DFT results

1. isolated slab with 6 metal-atom layers built from bulk ferroelectric Pca21 HfO2 in the (111) orientation, polar axis c, with 1 × (OH⁻ added on the positive face and H⁺ added on the negative face), doped with 2 Al for Hf and 1 O vacancy per 45 Å² cell, dopants in the middle layers: r²SCAN+rVV10 (remark: not checked against measurements; the doped film is only metastable) solution energy (taking up corundum and giving off monoclinic HfO2) 1.473 eV per Al